DFT results

orthorhombic Al4NiPdRu4 (Amm2), ε_[001] = -1%, uniaxial by MACE-MPA-0 (machine-learned potential) → minimum optical phonon frequency ω_min at the Γ point (imaginary modes negative) 35.21 1/cm
wurtz-stannite Ag2S4SiZn, (001) plane strained biaxially by +2% by HSE → calculated bandgap 2.53 eV [experiment: unstrained Ag2S4SiZn (monoclinic, Pc): band gap 3.28 eV (direct)]
orthorhombic Ca2MgSe3 (Immm) by GGA-PBEsol → calculated bandgap 2.13 eV
Co4AlSi3 (Im-3m) by LDA (remark: doubtful: it includes the strain energy of another functional's geometry) → heat of formation -0.60 eV per atom